DFT (PBEsol) gives PdAlTe4 (palladium aluminum telluride) (space group C2/m) ((001) plane strained biaxially by -2.4%, remaining dimensions unchanged) a minimum optical phonon frequency ω_min at the Γ point (imaginary modes negative) of 61.46 cm-1.
DFT (PBEsol) gives the La-Pt-Hg compound La2Pt2Hg (space group Immm) a minimum optical phonon frequency ω_min at the Γ point (imaginary modes negative) of 55.71 cm-1.
DFT-LDA gives Sn2PbSi5 (tin lead silicide) (space group Cmm2) a minimum optical phonon frequency ω_min at the Γ point (imaginary modes negative) of 50.46 cm-1.
PET-MAD-S 1.6 (machine-learned potential) gives Mg2SnGeN4 (space group I-4) a minimum optical phonon frequency ω_min at the Γ point (imaginary modes negative) of 208.6 cm-1.
SevenNet-l3i5 (machine-learned potential) predicts that BaCuF4 (barium copper fluoride) (space group P4/mbm) has a minimum optical phonon frequency ω_min at the Γ point (imaginary modes negative) of 20.97 cm-1.
DFT (PBEsol) predicts that TiSi3C4 (space group P-4m2) (P = 8 GPa) has a minimum optical phonon frequency ω_min at the Γ point (imaginary modes negative) of 170.5 cm-1, an orientation-averaged phonon thermal conductivity at 300 K of 117.5 W m-1 K-1, a phonon thermal conductivity perpendicular to the c-axis at 300 K of 151.4 W m-1 K-1, a κph ∥ c at 300 K of 49.64 W m-1 K-1 and an isotropic average of the lattice thermal conductivity tensor at 300 K in the absence of isotopic disorder of 131.4 W m-1 K-1.
DFT (PBEsol) predicts that Cs2Rb2NaLi3S4 (space group Fmm2) has a minimum optical phonon frequency ω_min at the Γ point (imaginary modes negative) of 59.15 cm-1, a mean high-frequency relative permittivity of 4.027 and an orientationally averaged refractive index in the long-wavelength limit of 2.007.
DFT (PBEsol) predicts that SrMnRuP2 (space group I-4m2) (remark: not the ground state) has a minimum optical phonon frequency ω_min at the Γ point (imaginary modes negative) of 113.7 cm-1.
In the lab, unstrained LiNbO3 (R3c) shows an electronic permittivity of 4.5 (single crystal, at 1060 nm, square of refractive index at 1.06 um), a refractive index of 2.2 (average index) and a size of the birefringence of 0.09 (single crystal, at 589 nm). DFT (PBEsol) gives ferroelectric lithium metaniobate (space group R3c) (+1% (0001) biaxial strain) a minimum optical phonon frequency ω_min at the Γ point (imaginary modes negative) of 142.7 cm-1, a mean high-frequency relative permittivity of 5.431, an orientationally averaged refractive index in the long-wavelength limit of 2.330 and a birefringence (ne − no) of -0.055.
MACE-MPA-0+D3(BJ) (machine-learned potential) predicts that TlIn3H4Te4 (space group P1) (remark: doubtful: it relaxed to a cell whose proportions differ from the given one's by over 8%) has a minimum optical phonon frequency ω_min at the Γ point (imaginary modes negative) of -79.50 cm-1.
PET-OMAD-S (machine-learned potential) predicts that Rb2AuCuS2 (space group C2/m) has a minimum optical phonon frequency ω_min at the Γ point (imaginary modes negative) of 43.51 cm-1.
HSE06 hybrid DFT predicts that Ag2In2SeS3 (space group C2) (+1% (001) biaxial strain) has a minimum optical phonon frequency ω_min at the Γ point (imaginary modes negative) of 36.54 cm-1.